DFT (PBE) gives Ba$_2$TiRuO$_6$ (P4/mmm) a mass density of 6.581 g cm⁻³, a mean distance to the closest neighbouring atom of 2.172 Å, an a-axis length of 4.019 Å, a c of 8.118 Å and an average distance from Ba to its 12 nearest neighbors of 2.851 Å.
DFT (PBEsol) gives the neutral point defect Si$_{Co}$ in Co$_2$NiSi$_6$ (P$\bar{3}$m1) (36-atom cell, chemical potentials of the pure elements) an E$_f$ of 3.13 eV.
HSEsol gives ordered Sn$_{0.2}$Si$_{0.8}$C (P3m1) a calculated widest DOS gap near the Fermi level E$_F$ of 1.376 eV and a calculated E$_{LUMO}$ − E$_{HOMO}$ of 1.376 eV.
DFT (PBE) gives the neutral point defect V$_{Al}$ (site 1 of 3) in InGa$_2$Al$_3$N$_6$ (Cm) (36-atom host supercell) a total spin magnetic moment of the cell of 3.001 Bohr magnetons and a maximum local spin moment of 0.439 Bohr magnetons.